Compound; Case; Theory; Remark; Switching-induced shift of the electron injection barrier (P away from minus toward the electrode) [eV]
short-circuited SrRuO3/BaTiO3/SrRuO3 (001) capacitor with a tetragonal P4mm film and SrO-terminated electrodes; ferroelectric thickness 17 cation layers, TiO2 terminal planes, -2% strain along both in-plane axes, cubic perovskite SrRuO3 contacts strained to match the film, ideally abrupt interfaces, one domain; TASK on r²SCAN+rVV10 geometries; "the same calculation in r2SCAN+rVV10 missed its lab check; sensitive to spin; a band edge is near the Fermi level in r2SCAN+rVV10, so carriers may spill into the film; includes any change in the interface's bonding"; 1.37
zero-bias junction of FE Hf0.5Zr0.5O2(001) (Pca2_1) with Ti-terminated TiN(111) on both sides; 8 cation planes thick, ordered alloy, rock-salt TiN strained to fit the film, abrupt single-domain model, polarization counted from cubic fluorite, with 1/2 F added for each outermost cation at its top interface, at the top electrode; PBEsol on r²SCAN+rVV10 geometries; "the same calculation in r2SCAN+rVV10 missed its lab check; sensitive to spin; includes any change in the interface's bonding"; -0.17
zero-bias MIM junction of FE Hf0.5Zr0.5O2(001) (Pca2_1) with W(110) on both sides; 8 cation planes thick, ordered alloy, bcc W strained to fit the film, abrupt single-domain model, polarization counted from cubic fluorite, with Y in place of all the outermost cations and 1/2 O removed for each outermost cation at its top interface, at the top electrode; PBEsol on r²SCAN+rVV10 geometries; "the same calculation in r2SCAN+rVV10 missed its lab check; includes any change in the interface's bonding"; 1.43